α-quartz SiO2(10-10) with 7.6 vicinal silanols per nm², etch step (*O)2SiF2 + HF(g) + HF(g) → (*O)SiF3 + *OH + HF(g) (HF breaking the Si-O back bond, with a second HF as the proton's relay; once the site has reacted with 1 HF), 1.31 nm² cell / r²SCAN+rVV10 (remark: not checked against measurements; a better way to the gas may need less) / desorption energy of the gaseous product: 0.36 eV